When C9H15NO3 in P2_1 is calculated with r²SCAN+rVV10, the b-axis hole effective mass is 9.5 m0 and the effective hole mass parallel to a is 36 m0.
When Ba2 Ge3 Mg4 Si1 in P-4m2 is calculated with r2SCAN, the principal EFG component V_zz at the Ba site is 3.06 ×10²¹ V/m², the Ba-site field-gradient asymmetry parameter is 0.10, the magnitude of e²qQ/h at the Ba site is 17.4 MHz, the highest pure quadrupole resonance frequency of barium is 8.74 MHz, the principal EFG component V_zz at the Si site is -7.02 ×10²¹ V/m² and the Si-site field-gradient asymmetry parameter is 0.00.
We ran r²SCAN + SOC on InGeNbO6 in P42nm and found that its valence-band spin-splitting energy is 0.00 meV and its spin-splitting energy ΔE (CB) is 0.00 meV.
We ran HSE06 on Br8 K1 Pb2 Y1 in P2/m and found that its calculated band gap is 3.90 eV.
We ran r²SCAN+rVV10 on Cs2YbInI6 in Fm-3m and found that its principal EFG component V_zz at the Cs site is -0.02 ×10²¹ V/m², its principal EFG component V_zz at the In site is -0.05 ×10²¹ V/m², its In-site field-gradient asymmetry parameter is 0.00, its magnitude of e²qQ/h at the In site is 0.897 MHz, its highest pure quadrupole resonance frequency of indium is 0.149 MHz and its principal EFG component V_zz at the I site is 24.3 ×10²¹ V/m².
We ran HSE06 on Ag2 O10 P2 U1 in C2/m and found that its calculated band gap is 2.18 eV.
We ran r²SCAN+rVV10 on LaPt4Bi12 in Im-3 and found that its ε_2 at 3 eV excluding the intraband (Drude) term is 13 and its ε_2 at 5 eV excluding the intraband (Drude) term is 6.1.
We ran r²SCAN+U+rVV10 on Cl7 Cs2 K1 Mn2 in I4/mmm and found that its nearest-neighbour Mn–Cl distance is 2.50 Å, its nearest-neighbour Cs–Cl distance is 3.46 Å and its nearest-neighbour K–Cl distance is 3.49 Å.
When Co1 Cr4 Mn1 S8 in F-43m is calculated with r2SCAN, the ΔH_f is -1.02 eV/atom.
When Pd9 Sc2 Sn1 in P4/mmm is calculated with r2SCAN, the maximum ρλ over the transport axes is 21.6 ×10⁻¹⁶ Ω m².
We ran r²SCAN+rVV10 on NbV2Se4S2 in P3m1 and found that its theoretical density is 5.08 g/cc.
When C16H14N2O in P-1 is calculated with r²SCAN+rVV10, the ΔH_f is -0.07 eV/atom.
We ran HSE06 on Cd4SF6 in P42/nmc and found that its calculated smallest valence-to-conduction band separation at the same k-point is 3.37 eV and its bandgap calculated with spin–orbit coupling (SOC) is 3.36 eV.
We ran r2SCAN on Ba2 Cu2 Eu2 O11 Ti2 in P4/mmm and found that its theoretical density is 6.83 g/cc.
When C7H11N3O2S in P-1 is calculated with r²SCAN+rVV10, the VB1–VB2 splitting is 0.10 eV.
When Ca2LaAg3 in P4/mmm is calculated with r2SCAN, the lightness (L*) is 79, the CIE a* is -4, the CIELAB b* is 7 and the CIELAB chroma C* is 8.